Computed values

ZnO:Cd (25 cat%), layered hexagonal structure with the layers fixed flat (epitaxially strained to the (0001) plane of the wurtzite phase at -3% biaxial strain, single Zn36Cd12O48 SQS) was studied in HSE06 on r2SCAN+rVV10 geometries (remark: not checked against measurements), where its valence-band maximum (VBM) position vs. that of the WZ film, with energies lined up at the anions equals -0.06 eV and its conduction band minimum relative to that of the wurtzite film, aligned at the anions equals -0.04 eV.